Computed values

GLLB-SC predicts that HfSnO$_4$ (Cmmm) has a computed electronic band gap of 4.91 eV.